Computed values

formula & symmetry & system & theory & remark & calculated band gap [eV] & experiment \\
\hline
MoCo5 & P-62m & (10-10) surface, 3.8 Å film & HSE06 hybrid DFT & - & 0.00 & - \\
CoNi$_4$Al$_5$ & C2/m & (100) face, slab thickness = 11.7 Å & HSEsol & - & 0.00 & - \\
zirconium monogermanide & C2/c & - & DFT (PBEsol) & - & 0.00 & ZrGe (Pnma): band gap 0 eV (metallic, no gap) \\
Zr2TiRuN4 & P21/m & (010) surface, 8.0 Å film & r2SCAN meta-GGA & - & 0.00 & - \\
Ba$_2$LaTaO$_6$ & C2/m & - & DD-r2SCANH & - & 5.86 & - \\
BaZrIr & P4/nmm & (100) face, slab thickness = 11.7 Å & HSE06 hybrid DFT & - & 0.00 & - \\
YbHO2 & P21/m & - & HSE06 hybrid DFT & 4f levels left out & 5.80 & - \\
Ca4GeS5 & I4 & - & HSE06 hybrid DFT & - & 2.94 & - \\